Formula & Symmetry & Theory & Result \\
\hline
Tl$_3$CaCu$_2$F$_9$ & P-3m1 & r²SCAN & magnetic moment per atom 0.13 μB per atom \\
Ca$_3$AuSn$_3$ & C2/m & r²SCAN & Bader partial charge averaged over Ca sites 1.38 e; Bader partial charge averaged over Au sites -1.29 e; Bader partial charge averaged over Sn sites -0.95 e \\
C$_{17}$H$_{12}$N$_2$O$_3$ & Cc & r2SCAN+rVV10 & 2p-projected electron count per C site in the occupied bands 2.7; normalized first moment of the occupied C 2p projected density of states about the VBM -5.15 eV; 1s-projected electron count per H site in the occupied bands 0.7; normalized first moment of the occupied H 1s projected density of states about the VBM -6.34 eV; 2p-projected electron count per O site in the occupied bands 4.7; normalized first moment of the occupied O 2p projected density of states about the VBM -3.75 eV \\
Y3Pd2Sn4 & C2/m & r²SCAN & Bader partial charge averaged over Y sites 1.65 e; Bader partial charge averaged over Pd sites -1.09 e; Bader partial charge averaged over Sn sites -0.69 e \\
C$_{12}$H$_6$O$_4$S$_4$ & P2$_1$/c & r2SCAN+rVV10 & 2p-projected electron count per C site in the occupied bands 2.7; normalized first moment of the occupied C 2p projected density of states about the VBM -5.56 eV; 1s-projected electron count per H site in the occupied bands 0.6; normalized first moment of the occupied H 1s projected density of states about the VBM -7.14 eV; 2p-projected electron count per O site in the occupied bands 4.8; normalized first moment of the occupied O 2p projected density of states about the VBM -4.60 eV \\
TiIr$_5$Al$_4$ & P4/mmm & r²SCAN & density of states at the Fermi level 0.22 per eV per atom \\
CaBi$_2$MnO$_6$ & R3 & r2SCAN+U & compression modulus 100 GPa \\
Fe5Co6Ge & Immm & r²SCAN & magnetic moment per atom 2.12 μB per atom \\